First-principles data

| formula | space group | functional | remark | ΔHf [eV/atom] |
|---|---|---|---|---|
| Sr2CdPBi | Cmc2_1 | AM05 | doubtful: it includes the strain energy of another functional's geometry | -0.77 |
| LaPtBiO | P4/nmm | DFT-HSE06 | doubtful: it includes the strain energy of another functional's geometry | -1.79 |
| ordered NaMg0.5Cd0.5F3 | R3 | DFT-r2SCAN | - | -3.08 |
| Hf3C2 | P-3m1 | optB88-vdW | doubtful: it includes the strain energy of another functional's geometry | -0.89 |
| LiCa5Hg5Sn | Imm2 | DFT-PBEsol | - | -0.59 |
| C2H8Cl2N4Te2Zn | P-1 | r2SCAN+D3(BJ) | - | -0.35 |
| TbMn4Au | F-43m | SevenNet-0 (machine-learned potential) | not the ground state | 0.09 |
| ordered Ba0.5Ca0.5Ta0.5Nb0.5O3 | F-43m | DFT-PBEsol | - | -2.90 |
| Co2GeSi | Pmma | DFT-PBEsol | - | -0.28 |
| Sc2Pd6B | Fm-3m | DFT (LDA) | - | -0.84 |
| RhCu5 | C2/m | DFT-PBEsol | - | 0.03 |
| ZrGe | Pnma | DFT-HSE06 | doubtful: it includes the strain energy of another functional's geometry | -0.91 |
| PdSe | R-3m | RPA@r2SCAN | - | -0.20 |
| La4Pd5In | P4/mmm | DFT-r2SCAN | - | -0.72 |
| TiTaW3 | Fmm2 | mBEEF | doubtful: it includes the strain energy of another functional's geometry | -0.03 |
| HfZrTi6Ge4 | Amm2 | PET-OMat-S (machine-learned potential) | - | -0.64 |
| BaAgPb6 | P4/mmm | DFT-HSE06 | doubtful: it includes the strain energy of another functional's geometry | -0.19 |
| ordered AlAs0.8Sb0.2 | R-3m | DFT (LDA) | doubtful: it includes the strain energy of another functional's geometry | -0.23 |
| Ga5P3Se3 | Pmm2 | BEEF-vdW | - | -0.50 |
| CrPtF6 | P-31c | DFT-r2SCAN | - | -2.14 |
| Au2Ga | Fm-3m | DFT-r2SCAN | - | -0.12 |
| MgHgSe2 | C2/c | DFT-r2SCAN | doubtful: it relaxed to a cell whose proportions differ from the given one's by over 8% | -0.81 |
| MgHg2S3 | Cc | SevenNet-l3i5 (machine-learned potential) | - | -0.55 |
| Cd2Zn3Te2O3 | P1 | DFT-PBEsol | - | -0.80 |
| IrGa4Al | I4/mcm | DFT-PBEsol | - | -0.34 |
| Cu3Ge | I4/mmm | r2SCAN-L | doubtful: it includes the strain energy of another functional's geometry | 0.07 |
| Li2TeF6 | P-31c | DFT-HSE06 | - | -2.47 |
| AlB6As7 | R3 | DFT-r2SCAN | - | -0.08 |
| ordered Mg0.25Cd0.25Zn0.5Te0.25Se0.75 | Pm | DFT-HSE06 | - | -0.86 |
| Nb2CrMo | P4/mmm | MACE-MPA-0 (machine-learned potential) | - | -0.01 |
| Fe2AsBr | R3m | SCAN | not the ground state; doubtful: it includes the strain energy of another functional's geometry | 0.24 |
| BeCdHgSe3 | Cm | DFT-PBEsol | - | -0.48 |